Calculated properties

vdW-DF3-opt1 gives RuPdO2 (space group R-3m) a density of states within about 0.2 eV of the Fermi level of 0.758 states/eV per atom and a mean Fermi velocity of 3.213 10⁵ m/s.